DFT results

An O atom (bonded to 2 Ga and 1 Zn; 2.90 Å from the defect) at an O vacancy (charge 0; the missing O was bonded to 2 Ga and 1 Zn; nearest metals Ga at 1.3 Å, Ga at 1.5 Å, Zn at 3.1 Å, Ga at 3.9 Å and In at 3.9 Å) in amorphous InGaZnO4 of low density (5.24 g/cm³) was studied in HSE06 on r2SCAN geometries (remark: such values missed their lab check; a learned potential made the glass), where its ¹⁷O C_Q equals 4.15 MHz.